* InGaAl2P4 (R3m, no. 160), ε_[0001] = -0.75%, uniaxial: DFT-PBEsol mean transverse normal strain 0.168 %
* Bi4S3Te3 (R3m, no. 160), -0.5% biaxial strain parallel to (0001): MACE-MPA-0+D3(BJ) (machine-learned potential) volume per atom 29.4 Å³ per atom
* WMoCSi (Pmm2, no. 25), -0.5% biaxial strain parallel to (100): DFT-PBE calculated VBM–CBM gap 0.00 eV
* LiNbS3 (R3c, no. 161): PET-OMAD-S+D3(BJ) (machine-learned potential) enthalpy of formation -1.05 eV/atom